S<sub>2</sub>Sc<sub>2</sub>Se<sub>2</sub>Sn (Cm, No. 8)
functional: r²SCAN
conduction-band effective mass: 0.43 m₀

CaF<sub>6</sub>Ge (R-3m, No. 166)
functional: vdW-DF2
conduction-band effective mass: 0.62 m₀

CaCl<sub>8</sub>Sr<sub>3</sub> (Pm-3m, No. 221)
functional: r²SCAN
conduction-band effective mass: 0.59 m₀

AlAs<sub>3</sub>GaIn<sub>2</sub>Sb (Pmm2, No. 25)
functional: r2SCAN+D3(BJ)
conduction-band effective mass: 0.05 m₀

CdClO<sub>2</sub>Sb (P2<sub>1</sub>/m, No. 11)
functional: PBEsol+D3(BJ)
conduction-band effective mass: 0.76 m₀

CdHgPb<sub>2</sub>S<sub>3</sub>Se (Pm, No. 6)
functional: PBEsol
conduction-band effective mass: 0.47 m₀

CdO<sub>4</sub>Sc<sub>2</sub> (R3m, No. 160)
functional: PBEsol
conduction-band effective mass: 0.45 m₀

Ga<sub>2</sub>GeMgN<sub>4</sub> (Pmm2, No. 25)
functional: r²SCAN
conduction-band effective mass: 0.20 m₀

AgCd2GaSe4 (I-42m)
functional: BEEF-vdW
conduction-band effective mass: 0.05 m₀

HgP<sub>2</sub> (Pna2<sub>1</sub>, No. 33)
functional: PBEsol
conduction-band effective mass: 0.18 m₀

Cl<sub>4</sub>CsIn<sub>2</sub>Tl (P2/m, No. 10)
functional: MS2
remark: doubtful
conduction-band effective mass: 0.46 m₀

CaO<sub>8</sub>Tc<sub>2</sub> (P-3m1, No. 164)
functional: rVV10
conduction-band effective mass: 1.85 m₀

Al<sub>2</sub>As<sub>2</sub>Ga<sub>3</sub>P<sub>3</sub> (Imm2, No. 44)
functional: HSE06
remark: doubtful
conduction-band effective mass: 0.29 m₀

Br<sub>3</sub>Cl<sub>3</sub>Cs<sub>2</sub>InNa (Fmm2, No. 42)
functional: r²SCAN
conduction-band effective mass: 0.41 m₀

VPb2I6 (C2/m)
functional: LDA
conduction-band effective mass: 1.19 m₀

AlCu<sub>2</sub>InTe<sub>4</sub> (I-4, No. 82)
functional: HSE06
conduction-band effective mass: 0.13 m₀

AsLi<sub>2</sub>S<sub>4</sub>Tl (I-42m, No. 121)
functional: OFR2
conduction-band effective mass: 1.77 m₀

InGa3Te10 (Cm)
functional: rVV10
remark: doubtful
conduction-band effective mass: 0.17 m₀

AuCuGa2O4 (P-6m2)
functional: HSE06
conduction-band effective mass: 0.44 m₀

NaAg2ScCl6 (R3, No. 146)
functional: r²SCAN
remark: doubtful
conduction-band effective mass: 3.00 m₀

As<sub>2</sub>S<sub>2</sub>Se<sub>2</sub>Sr (P1, No. 1)
functional: r2SCAN+D3(BJ)-ATM
conduction-band effective mass: 0.35 m₀

Al<sub>5</sub>P<sub>4</sub>Sb (I-4m2, No. 119)
functional: r²SCAN
remark: doubtful
conduction-band effective mass: 0.36 m₀

Au2ZnCl4 (I-42m)
functional: HSE06
conduction-band effective mass: 0.34 m₀

InN<sub>2</sub>Sc (Pmn2<sub>1</sub>, No. 31)
functional: LDA
conduction-band effective mass: 0.36 m₀